SrCuInSe3 [P21/m], neutral Cu vacancy, 24-atom cell; DD-RSH-CAM (remark: doubtful); net magnetic moment of the simulation cell (spin only): 0.000 Bohr magnetons; highest spin magnetic moment among all atomic sites: 0.000 Bohr magnetons